Simulation summary

Calculations on Ca on Hf's site in monoclinic HfO2 in P21/c (in its lowest form at each charge) with HSE06 hybrid DFT (remark: a doubtful state; not checked against measurements) yield a relaxation volume in charge state 0 of 5.9 Å³, a dE_f/dε for biaxial strain in the (001) plane, tension positive, q = 0 of -148 meV/% and a dE_f/dε (uniaxial stress ∥ [100], tensile ε > 0, q = 0) of -58 meV/%. With HSE06 hybrid DFT, we obtain for substitutional B on the C site in 4H-silicon carbide (global-minimum configuration found for each charge state) (remark: not checked against measurements) a trace of the relaxation volume tensor for q = +1, EF at the VBM of 4.7 Å³, a relaxation volume of the defect with charge +1, electron chemical potential at the CBM of 5.0 Å³, a linear strain dependence of the formation energy under in-plane biaxial tension on (001), defect charge +1, Fermi level pinned at the valence band edge of -79 meV/% and a first derivative of the defect formation energy with respect to tensile strain, [100] uniaxial stress, q = +1, Fermi level pinned at the top of the valence band of -31 meV/%. Calculations on a defect pair of substitutional F on the O site and an interstitial H atom in sapphire (alumina) (global-minimum configuration found for each charge state) with HSE06 hybrid DFT (remark: not checked against measurements) yield a relaxation volume in charge state 0 of 5.4 Å³, a dE_f/dε for biaxial strain in the (001) plane, tension positive, q = 0 of -175 meV/%, a dE_f/dε for uniaxial stress ∥ [100] (ε > 0 in tension, q = 0, min. over orientations) of -103 meV/% and a strain sensitivity of the defect formation energy under [100] uniaxial tensile stress, signed maximum over orientations (q = 0) of -23 meV/%. Calculations on substitutional Ru on the Ge site in rutile germanium dioxide in P4₂/mnm (global-minimum configuration found for each charge state) with r2SCAN meta-GGA (remark: not checked against measurements) yield a relaxation volume in charge state 0 of 4.3 Å³.